LDA run on TiO2(B) (C2/m), +0.75% shear strain between [001] and [010] finished: theoretical Eg = 2.8 eV; vs lab value: TiO2 (TiO2 (B), C2/m): band gap = 3.0 eV (n-type)
r2SCAN run on InBiO4 (Cmcm) finished: ΔHf = -1.1 eV atom⁻¹
PBEsol run on ZnPbAs2 (I-42d), at 2 GPa finished: theoretical Eg = 0.0 eV
HSE06 run on BeCdSeTe (Pmm2), +0.5% uniaxial strain along [001] finished: theoretical Eg = 1.8 eV